First-principles data

We ran RPBE//rev-vdW-DF2 on the surface reaction SiHCH2CHCH2_ads → SiCH2CHCH2_ads + H_ads on NiSi(111), Ni/Si termination (remark: the surface itself rearranges; the saddle is mainly another motion than the bond's breaking) and found that its forward barrier E<sub>a</sub>,fwd, referenced to the adsorbed reactant is 0.91 eV.
When the reaction HCOOH* → CHOH* + O* on Ru(10-15) is calculated with r2SCAN+rVV10//rev-vdW-DF2 (remark: the same calculation in rev-vdW-DF2 missed its lab check), the forward barrier E<sub>a</sub>,fwd, referenced to the adsorbed reactant is 0.86 eV and the transition-state level on the energy profile, with the gas-phase reactant as zero is -0.74 eV.